First-principles data

compound; symmetry; case; functional; remark; result
m-hafnium oxide; -; C substituting for O (C_O), 3-coordinate O site, mean O–Hf bond length 2.08 Å, spin-only moments 1 μB (charge +5) and 0 μB (charge +4); HISS; "it has rearranged away from the named sites; one charge is never the lowest (negative U); such values missed their lab check"; "relaxation energy in charge state +5, from the equilibrium geometry of charge state +4 2.86 eV; relaxation energy in charge state +4, from the equilibrium geometry of charge state +5 3.18 eV"
beta-silicon nitride; P63/m; vacant Si site (Va_Si), total magnetic moment 2 μB for q = 0 and 1 μB for q = -1; HISS; such values missed their lab check; "relaxation energy in charge state 0, from the equilibrium geometry of charge state -1 0.96 eV; HR factor, q = 0, starting at the q = -1 geometry 11; effective phonon frequency ħΩ for charge state 0 in the 0/-1 configuration coordinate diagram 77 meV; relaxation energy in charge state -1, from the equilibrium geometry of charge state 0 0.99 eV; HR factor, q = -1, starting at the q = 0 geometry 11; effective phonon frequency ħΩ for charge state -1 in the 0/-1 configuration coordinate diagram 84 meV"
c-silicon; -; substitutional Pd atom (Pd_Si), total magnetic moment 0 μB for q = 0 and 1 μB for q = -1; HSE06 hybrid DFT; "the spin is unsure; such values missed their lab check"; "relaxation energy in charge state 0, from the equilibrium geometry of charge state -1 0.15 eV; HR factor, q = 0, starting at the q = -1 geometry 8.9; effective phonon frequency ħΩ for charge state 0 in the 0/-1 configuration coordinate diagram 17 meV; relaxation energy in charge state -1, from the equilibrium geometry of charge state 0 0.15 eV; HR factor, q = -1, starting at the q = 0 geometry 13; effective phonon frequency ħΩ for charge state -1 in the 0/-1 configuration coordinate diagram 12 meV"
4H-silicon carbide; -; H-Be pair (H_i–Be_Si), Si site with quasi-cubic stacking, spin magnetic moments of 1 μB in the 0 charge state and 0 μB in the -1 charge state, with the -1 state in a metastable atomic configuration; HISS; "from an extrapolated curve; such values missed their lab check"; "relaxation energy in charge state 0, from the equilibrium geometry of charge state -1 0.49 eV; HR factor, q = 0, starting at the q = -1 geometry 8.4"
alpha-quartz silica; P3221; vacant Si site (Va_Si), total magnetic moment 0 μB for q = -2 and 1 μB for q = -3; HISS; "a lower electronic state was found; an unsure charge correction; such values missed their lab check"; relaxation energy in charge state -2, from the equilibrium geometry of charge state -3 4.34 eV
wurtzite gallium nitride; -; Re substituting for Ga (Re_Ga), total magnetic moment 1 μB for q = +3 and 2 μB for q = +2; HSE06 hybrid DFT; such values missed their lab check; "relaxation energy in charge state +3, from the equilibrium geometry of charge state +2 0.61 eV; HR factor, q = +3, starting at the q = +2 geometry 11; effective phonon frequency ħΩ for charge state +3 in the +3/+2 configuration coordinate diagram 49 meV; relaxation energy in charge state +2, from the equilibrium geometry of charge state +3 0.62 eV; HR factor, q = +2, starting at the q = +3 geometry 11; effective phonon frequency ħΩ for charge state +2 in the +3/+2 configuration coordinate diagram 50 meV"